DFT results

According to r2SCAN+rVV10, a Se atom (in Cl2HHfSe; bonded to H and Hf; accepting an H bond from O) of the adsorbed product of the step O-HfCl3* + H2Se → O-HfCl2(SeH)* + HCl (earlier: HfCl4 binds at O-H and loses Cl as HCl) on SiO$_{2}$(101) (α-cristobalite, single SiOH: 4.9 nm⁻²) (θ = 0.61 nm⁻²) (remark: the product may have lower forms) has a d_Se-H of 1.47 angstrom, a d_Se-Hf of 2.61 angstrom, an acceptor···H separation in the H bond accepted from O–H of 2.35 angstrom and a z coordinate relative to the highest non-hydrogen atom of the slab without adsorbate of 1.9 angstrom.

According to r2SCAN+rVV10, a Se atom (in HSe; bonded to H, and to 3 Ru of the surface) of reacted H2Se (split into HSe (on Ru) and H (on Ru)) on Ru(0001) surface with a 1/4 ML p(2×2) oxygen adlayer in hcp hollow sites (θ = 0.99 nm⁻²) (remark: other products may be lower) has a d_Se-H of 1.48 angstrom, a shortest Se–Ru_surf bond distance of 2.51 angstrom, a length of the longest bond from selenium to surface ruthenium of 2.95 angstrom and a z coordinate relative to the highest non-hydrogen atom of the slab without adsorbate of 1.0 angstrom.